Computed values

- hydroxylated monoclinic HfO2(-111), with 2.3 terminal OH and 2.3 bridging OH per nm², surface O atom (bonded to Hf, and to Sn of the adsorbate; accepting an H bond from O; level with the adsorbate-free surface's top heavy atom) beside the adsorbed product of the step O-Sn(NMe2)3* + H2O → O-Sn(NMe2)2(OH)* + HNMe2 (earlier: Sn(NMe2)4 binds at O-H and loses NMe2 as HNMe2), coverage 0.76 per nm²: HSE06 ΔSCF on r²SCAN+rVV10 geometries (remark: its lab check passed, but had no case like this; the product may have lower forms) O 1s BE (vs. E_vac of the adsorbate-free surface, one-point calibration to experiment) 534.91 eV, binding energy offset of the oxygen 1s photoemission peak from the substrate's own peak -0.28 eV
- α-quartz SiO2(10-10) with 7.6 vicinal silanols per nm², surface O atom (bonded to Si, and to In of the adsorbate; accepting an H bond from O; 0.3 Å below the adsorbate-free surface's top heavy atom) beside the adsorbed product of the step O-H* + InMe3 → O-InMe2* + CH4, coverage 0.76 per nm²: HSE06 ΔSCF on r²SCAN+rVV10 geometries (remark: its lab check passed, but had no case like this; the product may have lower forms) O 1s BE (vs. E_vac of the adsorbate-free surface, one-point calibration to experiment) 536.42 eV, binding energy offset of the oxygen 1s photoemission peak from the substrate's own peak -1.67 eV